Within r2SCAN+D3(BJ), ZrSnPtS6 in Cm, No. 8 (keeping the ZrSnPtSe6 lattice) is found to have a nearest-neighbor distance averaged over all atoms of 2.488 Å and an avg. NN distance at the S site (3 neighbors) of 2.546 Å.
Within DFT (PBEsol), Sn4CdSTe4 in R3m, No. 160 (keeping the Pb4CdSTe4 lattice) is found to have a nearest-neighbor distance averaged over all atoms of 3.085 Å and an avg. NN distance at the Sn site (6 neighbors) of 3.137 Å.